Calculated properties

chalcopyrite cadmium tin arsenide (space group I-42d), nickel atom occupying a tin lattice site (Ni_Sn), 1 of 8 replaced by HSE => theoretical energy separation between the highest filled and lowest empty states 0.000 eV
CaMgCu (space group P4/nmm), gold atom occupying a copper lattice site (Au_Cu), doped with 12.5% gold by BEEF-vdW => DOS within ~0.4 eV of EF 0.594 states/eV per atom